Calculated properties

compound  system  method  remark  equilibrium trap charge state with the Fermi level at Ev of Si0.75Ge0.25 [e]  stable charge state for the Fermi level at the Si0.75Ge0.25 conduction band minimum [e]
Sb on Si's site near the interface of SiO2 on Si0.75Ge0.25(001) strained to Si  1.7 Å into the amorphous SiO2 from interface 1, at a site bonded to 4 O  HSE06  one site in one model; shallow levels aren't counted; includes a wider rearrangement of the stack  1  -1
N on Si's site near the interface of pseudomorphic Si0.75Ge0.25 on Si(001)  7.2 Å into the Si from interface 1  HISS  one site in one model; shallow levels aren't counted  1  -1